r2SCAN on HSE06 geometries run on A-type lanthanum oxide, Hf atom occupying a La lattice site adjacent to a Hf atom occupying a La lattice site, charge +1, spin 1/2, about C1 symmetry, nucleus: La with 7 O at 2.38 to 3.04 Å, 3.48 Å from the atom with the most spin, mean of 2 alike (remark: this charge is never the stable one; the isotropic part lacks core polarization) finished: A_iso(¹³⁹La) = 33.8 MHz, ¹³⁹La dipolar hyperfine term A_dip (A∥ = A_iso + 2A_dip) = 5.69 MHz
HSE06 run on HZO (Pc), Y atom occupying a Hf lattice site adjacent to a La atom occupying a Hf lattice site, polar orthorhombic phase, Hf and Zr in alternate (001) planes, charge -1, spin 1/2, about C1 symmetry, nucleus: La with 8 O at 2.29 to 2.98 Å, part of the defect, 2.29 Å from the atom with the most spin (remark: this charge is never the stable one; the isotropic part lacks core polarization) finished: A_iso(¹³⁹La) = 134 MHz, ¹³⁹La dipolar hyperfine term A_dip (A∥ = A_iso + 2A_dip) = 52.7 MHz